We ran PBEsol on Fe3CoPt2 in P2/m and found that its ΔE_f is -0.11 eV atom⁻¹. When CoSi (cobalt monosilicide) in Pmmn is calculated with PBEsol, the DOS within ~0.4 eV of E_F is 0.689 states/eV per atom, the spin polarization around the Fermi energy is 1.57 % and the largest atomic spin magnetic moment is 0.371 μ_B. We ran PET-OMat-S (machine-learned potential) on K2Au4AsP in I-4 (1/1 superlattice) and found that its frequency of the highest optical mode at Γ in the computed cell is 429.9 cm⁻¹. When a sheet of Ni3GaTe2 is calculated with r2SCAN+rVV10, the vacuum work function is 4.39 eV.